DFT results

ωB97M-V//PBE0-D3(BJ) predicts that the gas-phase reaction AlMe2(StBu) → AlMe2(SH) + Me2C=CH2 (remark: not checked against measurements) has an activation enthalpy at 298 K (one step) of 235.9 kJ/mol, a Gibbs energy of activation at 298 K and 1 bar (one step) of 228 kJ/mol, a Gibbs energy of activation at 500 K and 1 bar (one step) of 225 kJ/mol and a Gibbs energy of activation at 700 K and 1 bar (one step) of 222 kJ/mol.
PBE0-D3(BJ) gives the gas-phase reaction Ru(EtCp)(dmpd) + HF → Ru(EtCp)F + Hdmpd (dmpd: 2,4-dimethylpentadienyl) (remark: not checked against measurements; the saddle lies below the separated products; the barrier from the reactants' complex may be much higher) an activation enthalpy at 298 K (one step, from separated reactants) of 66.1 kJ/mol and an activation entropy at 298 K and 1 bar (one step, from separated reactants) of -143 J/(mol K).
ωB97M(2)//PBE0-D3(BJ) gives the gas-phase reaction PH2(NCO) → PH + HNCO (remark: not checked against measurements; the products need a change of spin) an activation enthalpy at 298 K (one step) of 269.7 kJ/mol.
r2SCAN-D4//PBE0-D3(BJ) predicts that the gas-phase reaction BCl2(NHiPr) → BHCl2 + HN=CMe2 (remark: not checked against measurements; the saddle lies below the separated products) has an activation enthalpy at 298 K (one step) of 208.8 kJ/mol.
ωB97M-V//PBE0-D3(BJ) predicts that the gas-phase reaction SiMe4 + HF → SiMe3F + CH4 (remark: not checked against measurements; the barrier from the reactants' complex may be much higher) has an activation enthalpy at 298 K (one step, from separated reactants) of 141.2 kJ/mol, a Gibbs energy of activation at 298 K and 1 bar (one step, from separated reactants) of 180 kJ/mol, a Gibbs energy of activation at 500 K and 1 bar (one step, from separated reactants) of 208 kJ/mol and a Gibbs energy of activation at 700 K and 1 bar (one step, from separated reactants) of 236 kJ/mol.
ωB97M-V//PBE0-D3(BJ) predicts that the gas-phase reaction AlH(CH3)Cl → AlCl + CH4 (remark: this method missed its lab check on main-group barriers; the program warned about an electronic state) has an activation enthalpy at 298 K (one step) of 339.1 kJ/mol.
PBE0-D3(BJ)//ωB97X-D3(BJ) gives the homogeneous gas-phase silylation step TiBr4 + Si2Cl6 → Ti(SiCl3)Br3 + SiBrCl3 (remark: not checked against measurements) an activation enthalpy at 298 K (from separated reactants, singlet path) of 207.3 kJ/mol.
ωB97M(2)//PBE0-D3(BJ) gives the gas-phase reaction Si2Cl6 + H2O → Si(SiCl3)Cl2(OH) + HCl (remark: not checked against measurements; the barrier from the reactants' complex may be much higher) an activation enthalpy at 298 K (one step, from separated reactants) of 68.6 kJ/mol.
CCSD(T)//PBE0-D3(BJ) predicts that the gas-phase reaction Si(NMe2)3(OMe) → SiH(NMe2)3 + HCHO (remark: not checked against measurements) has an activation enthalpy at 298 K (one step) of 316.9 kJ/mol.
r2SCAN-D4//ωB97X-D3(BJ) predicts that the gas-phase reaction MoH2Cp2 + Si(OH)(NH2)3 → MoH2(OSi(NH2)3)Cp + CpH (second reactant: a molecular model of a silanol on nitride; surface modeled: silicon nitride) (remark: not checked against measurements) has an activation enthalpy at 298 K (from separated reactants, singlet path) of 126.3 kJ/mol.
PW6B95-D3(BJ)//ωB97X-D3(BJ) gives the gas-phase reaction HfCp2Cl2 + B(OH)(OSiH3)2 → Hf(OB(OSiH3)2)CpCl2 + CpH (second reactant: a molecular model of boron's hydroxyl; surface modeled: silica) (remark: not checked against measurements; part of the path wasn't followed, so the barrier may be higher) an activation enthalpy at 298 K (from separated reactants, singlet path) of 76.5 kJ/mol.
PBE0-D3(BJ) gives the gas-phase reaction YMe3 + H2O → YMe2(OH) + CH4 (remark: not checked against measurements; the reactants first form a complex; the barrier from the reactants' complex may be much higher) an activation enthalpy at 298 K (one step, from separated reactants) of -98.4 kJ/mol and an activation entropy at 298 K and 1 bar (one step, from separated reactants) of -140 J/(mol K).